DFT results

1. diamond (C), H_C: DFT-HSE06 d_min(H–C), q = -2 1.12 Å, H off-site displacement, q = -2 0.55 Å